Simulation summary

formula  space group  case  method  remark  result
SnZr2Se6  C2/m  -  DFT-HSE06  -  calculated direct band gap 1.339 eV; directionally averaged hole effective mass (harmonic mean) 0.423 m_e
InScY2N4  Cmmm  -  DFT-HSE06  -  calculated direct band gap 1.909 eV
VBSbO  P4/nmm  -  MS2  -  magnetic moment 0.7 Bohr magnetons per atom
C8H16N2O8S2  P-1  at 4.5 GPa  HSE06+BSE  -  electron–hole binding energy of the lowest direct excitonic state 2.149 eV
ZnRu2W  P4/mmm  -  DFT-r2SCAN  -  Debye temperature ΘD from the average sound velocity 373.1 K
TiNb2Se6  C2/m  -  rev-vdW-DF2  doubtful: it includes the strain energy of another functional's geometry  formation energy from the elements -0.9 eV/atom
MnRuLaSi2  I-4m2  -  PBEsol+DMFT  -  long-time d-shell moment in the paramagnet (maximum over sites) 2.670 μ_B; max. instantaneous d moment 3.047 μ_B
Mg2Sc2O5  P63/mmc  -  DFT-HSE06  -  calculated direct band gap 5.214 eV
Fe4ZnGaN2  P-6m2  -  DFT-PBEsol  doubtful: it relaxed to a cell whose proportions differ from the given one's by over 8%  mean atomic volume 10 Å^3/atom
PdSiSe3  C2/m  uniaxial strain ∥ [100]: -1%  rev-vdW-DF2  -  mean atomic volume 24 Å^3/atom
Sn3Cd3S4Se2  C2/m  -  mBEEF  doubtful  electron effective mass m* 0.21 m_e
FeGe2  C2/m  -  DFT-r2SCAN  doubtful  mean atomic volume 15 Å^3/atom